Simulation summary

formula & space group & case & method & remark & result & measured \\
\hline
rock-salt TaC & Fm-3m & (110) surface, 11.0 Å film & RPBE & - & work function 3.89 eV & TaC (Fm-3m): work function 3.7 eV (approximate, in vacuum) \\
ZrHf$_2$S$_3$Se$_3$ & - & neutral sulfur vacancy (next to 1 Hf and 2 Zr) in a sheet, 27-atom cell & DFT-PBEsol & - & work function 4.96 eV & - \\
(001)-oriented B27 FeB surface & - & 4.0 Å film & DFT-PBE & - & work function 4.74 eV & FeB (Pnma): work function 3.6 eV \\
(111)-oriented L12 Pt$_3$Mn surface & #221 & 8.9 Å film & DFT-PBE & - & work function 5.12 eV & - \\
ordered W$_{0.5}$Mo$_{0.5}$Te$_2$ & - & nanosheet & rSCAN & - & density of states within about 0.4 eV of the Fermi level 0.203 states/eV per atom & - \\
orthorhombic MgCaSi & #62 & neutral magnesium on the calcium site, 24-atom cell, from the pure elements & DFT (LDA) & doubtful: it includes the strain energy of another functional's geometry & formation energy 1.26 eV & - \\
(11$\bar{2}$0)-oriented rhombohedral HgZnSSe surface & #160 & 8.1 Å film & PBE0@PBE & - & calculated band gap 2.82 eV & - \\
hexagonal TlYMg & #189 & - & DFT (LDA) & doubtful & density of states within about 0.2 eV of the Fermi level 0.196 states/eV per atom & - \\
(010)-oriented orthorhombic AlIn$_2$Sb$_2$As surface & #44 & 13.3 Å film & MACE-MPA-0 (machine-learned potential) & - & surface energy 0.39 J/m² & - \\
(0001)-oriented hexagonal Sn$_3$Rb surface & #194 & 10.7 Å film & vdW-DF-cx & - & electron affinity 3.05 eV & - \\
rhombohedral ordered AlSe$_{0.5}$S$_{0.5}$ & #160 & nanosheet, 1 layer & DFT (LDA) & - & electron affinity 4.25 eV & - \\
PbO & - & sheet & DFT-HSE06 & - & calculated widest gap near the Fermi level 3.385 eV; calculated gap between filled and empty levels 3.385 eV & - \\
trigonal NbTaCN & #143 & neutral niobium vacancy (3-fold site), 36-atom cell, from the pure elements & DFT-PBE & - & formation energy 4.27 eV & - \\
rhombohedral GaInPAs & #160 & germanium-on-arsenic substitution (next to 4 Ga), 1 in 8 & DFT-r2SCAN & - & substitution energy 1.33 eV & - \\
trigonal Ga$_3$InSe$_2$S$_2$ & #156 & neutral sulfur on the selenium site (site 1 of 2), 32-atom cell & HSEsol & - & calculated widest gap near the Fermi level 1.709 eV; calculated gap between filled and empty levels 1.709 eV & - \\
cubic Fe$_4$TaCa & #216 & titanium-on-tantalum substitution, 1 in 4 & DFT-PBEsol & doubtful & lattice constant a 6.882 Å; mean distance from the doped site to its 16 nearest neighbours 2.891 Å; change in volume per atom -0.197 % & - \\